Computed values

CrIr2Pd (R-3m) by GGA-PBEsol → computed E_g 0.00 eV
Ge₂RhSiSr (I4mm), V_Sr[0] center, 45-atom simulation cell by r²SCAN → density of states within about 0.4 eV of the Fermi energy 0.385 states/eV per atom
BaAgInP2 (C2/m) by HSE12 → computed lowest direct band-gap energy E_dir 1.026 eV, directional harmonic mean hole mass ⟨1/m_h*⟩⁻¹ 0.552 m₀
(1 0 0) InPd₂Y₂ surface (P4/mbm), t_film = 7.7 Å by r²SCAN+SOC (remark: doubtful) → density of states within about 0.2 eV of the Fermi energy 0.610 states/eV per atom
(112̄0) ordered Cd₀.₂Hg₀.₄Zn₀.₄S surface (R3m), t_film = 8.0 Å by GGA-PBEsol → IP 5.88 eV
GeScTe, (100) film, roughly 10 angstroms thick, using the ordered phase's crystallographic axes, outermost tellurium atoms replaced by selenium by GGA-PBEsol → mean distance to the closest neighbouring atom 2.697 Å, vertical distance between the top and bottom atoms 7.868 Å, separation between a replacement atom and the closest atom in the rest of the thin film 2.634 Å
ordered Mg₀.₂Zn₀.₈S₀.₈Se₀.₂ (Imm2), Li_Mg center, sublattice concentration 1/5 by HSE → computed widest band gap in the vicinity of the Fermi level 3.092 eV, computed energy separation between the highest filled and lowest empty states 0.000 eV
Ge₂Ni₃Ti (P6₃/mmc), Ta_Ti center, sublattice concentration 1/6 by GGA-PBEsol → density of states within about 0.4 eV of the Fermi energy 0.686 states/eV per atom
copper(II) titanate (P1̄), V_Ti[0] center, 30-atom simulation cell by PBEsol+DMFT → maximum PM-phase persistent d-shell moment 0.933 Bohr magnetons, maximum instantaneous local moment of a d shell 1.004 Bohr magnetons
As3Se4, sheet by GAM (remark: doubtful) → density of states within about 0.4 eV of the Fermi energy 0.377 states/eV per atom
AgGa₄Zn₇ (P3̄m1), V_Ga[0] center (site 2 of 2), 48-atom simulation cell by GGA-PBEsol → density of states within about 0.4 eV of the Fermi energy 0.312 states/eV per atom
Al₅As₅InP (P3m1), Sn_In center, sublattice concentration 1/4 by r²SCAN → substitution energy E_sub 1.41 eV
Hf₂NiTa (P4/mmm) by GGA-PBEsol → average volume per atom 17.5 A^3/atom
(1 0 1) Ge₂Ni₂Sr surface (I4/mmm), t_film = 7.6 Å by HISS → density of states within about 0.2 eV of the Fermi energy 0.416 states/eV per atom
Mg5Sb (Cmmm), Li substituting for Mg (site 2 of 3), 1 in 30 by HSE (remark: doubtful: it includes the strain energy of another functional's geometry) → substitution energy E_sub -0.38 eV
BeCdSSe (P3m1), V_S[0] center, 36-atom simulation cell by HSE → computed widest band gap in the vicinity of the Fermi level 1.959 eV, computed energy separation between the highest filled and lowest empty states 1.959 eV